First-principles data

TaTcIrAl (F-43m), (110) surface, 13.1 Å film by HSE12s -> near-Fermi-level density of states (DOS, window half-width ≈ 0.2 eV) 0.264 states/eV per atom
PdGdSb2 (P4/nmm) by r2SCAN meta-GGA -> near-Fermi-level density of states (DOS, window half-width ≈ 0.2 eV) 0.602 states/eV per atom, spin polarisation of the electronic states near the Fermi level -5.21 %, maximum local spin moment 6.814 Bohr magnetons
Heusler AlCu2Ti, (110) slab, 6.3 Å thick film by r2SCAN+D3(BJ) -> near-Fermi-level density of states (DOS, window half-width ≈ 0.2 eV) 0.790 states/eV per atom
PtCo2Fe (P4mm), (110) slab, 3.7 Å thick film by HSE06 hybrid DFT (remark: doubtful: the cells may be in different spin or electronic states, so their differences needn't come from the stated change) -> near-Fermi-level density of states (DOS, window half-width ≈ 0.2 eV) 0.322 states/eV per atom, spin polarisation of the electronic states near the Fermi level -23.27 %, maximum local spin moment 3.527 Bohr magnetons
Ti2MgC (R-3m), (11-20) slab, 4.6 Å thick film by DFT (PBEsol) -> near-Fermi-level density of states (DOS, window half-width ≈ 0.2 eV) 1.180 states/eV per atom
MgPtGa3 (I4mm), (100) surface, 3.8 Å film by MS-B86bl -> near-Fermi-level density of states (DOS, window half-width ≈ 0.2 eV) 0.466 states/eV per atom
CrW (P4/nmm) by BLYP -> near-Fermi-level density of states (DOS, window half-width ≈ 0.2 eV) 0.604 states/eV per atom, mean Fermi velocity ⟨vF⟩ 3.823 10⁵ m/s
V2In (I4/mmm), (110) surface, 4.5 Å film by DFT-LDA -> near-Fermi-level density of states (DOS, window half-width ≈ 0.2 eV) 1.302 states/eV per atom
CuAu (I4_1/amd), (100) slab, 11.3 Å thick film by rev-vdW-DF2 (remark: doubtful) -> near-Fermi-level density of states (DOS, window half-width ≈ 0.2 eV) 0.355 states/eV per atom
CuSc2Ge2 (C2/m), (010) slab, 8.1 Å thick film by DFT (PBEsol) -> near-Fermi-level density of states (DOS, window half-width ≈ 0.2 eV) 0.790 states/eV per atom
ordered In0.6Ga0.4P0.2Sb0.8 (R3m) by r2SCAN+D3(BJ)-ATM+SOC -> near-Fermi-level density of states (DOS, window half-width ≈ 0.2 eV) 0.058 states/eV per atom
Ga3CoZr2, slab model of the (10-10) surface, ca. 9 Å thick, in the ordered crystal's own setting, outermost Ga sites occupied by Al by DFT (PBEsol) -> near-Fermi-level density of states (DOS, window half-width ≈ 0.2 eV) 0.904 states/eV per atom
Ga3IrY2 (P6_3/mmc), (10-10) slab, 14.1 Å thick film by r2SCAN meta-GGA -> near-Fermi-level density of states (DOS, window half-width ≈ 0.2 eV) 0.418 states/eV per atom
Pd2Ta (Immm), (100) slab, 5.7 Å thick film by r2SCAN meta-GGA -> near-Fermi-level density of states (DOS, window half-width ≈ 0.2 eV) 1.071 states/eV per atom
InAgZr2 (P4/mmm), (110) slab, 6.6 Å thick film by HLE17 -> near-Fermi-level density of states (DOS, window half-width ≈ 0.2 eV) 0.944 states/eV per atom
Au3Ba4 (P-1) by r2SCAN meta-GGA -> near-Fermi-level density of states (DOS, window half-width ≈ 0.2 eV) 0.659 states/eV per atom
SnZnAu2Sr (I-4m2), (100) slab, 11.0 Å thick film by HSE06 hybrid DFT -> near-Fermi-level density of states (DOS, window half-width ≈ 0.2 eV) 0.370 states/eV per atom
GaCu3Ca2 (P6_3/mmc), (10-10) slab, 13.8 Å thick film by HSE06 hybrid DFT -> near-Fermi-level density of states (DOS, window half-width ≈ 0.2 eV) 0.357 states/eV per atom
AlTa (P6_3/mmc), (10-10) slab, 12.6 Å thick film by r2SCAN meta-GGA -> near-Fermi-level density of states (DOS, window half-width ≈ 0.2 eV) 0.516 states/eV per atom
BiIn (P4/nmm), (100) slab, 12.2 Å thick film by r2SCAN+D3(BJ) (remark: doubtful) -> near-Fermi-level density of states (DOS, window half-width ≈ 0.2 eV) 0.480 states/eV per atom
ZnTaTi2 (P4/mmm), (110) slab, 4.5 Å thick film by DFT (PBEsol) -> near-Fermi-level density of states (DOS, window half-width ≈ 0.2 eV) 1.206 states/eV per atom
Co2LuGe2 (I4/mmm), (100) slab, 5.8 Å thick film by vdW-DF-cx -> near-Fermi-level density of states (DOS, window half-width ≈ 0.2 eV) 0.872 states/eV per atom
TiTe (Pnma), (010) slab, 11.0 Å thick film by DFT (PBEsol) -> near-Fermi-level density of states (DOS, window half-width ≈ 0.2 eV) 0.893 states/eV per atom
InPd2Ti (Fm-3m), (110) slab, 9.0 Å thick film by r2SCAN meta-GGA -> near-Fermi-level density of states (DOS, window half-width ≈ 0.2 eV) 0.865 states/eV per atom